Computed values

When TiPt3CuAg (Pm, monoclinic) is calculated with MS-PBEl (remark: doubtful: it includes the strain energy of another functional's geometry), the mixing energy relative to TiPt3Ag2 and TiPt3Cu2 in the Cmmm structure is 17.52 meV/atom.
When Ti2Pt6CuAg3 (Cm, monoclinic) is calculated with rVV10 (remark: doubtful: it includes the strain energy of another functional's geometry), the mixing energy relative to TiPt3Ag2 and TiPt3Cu2 in the Cmmm structure is 14.42 meV/atom.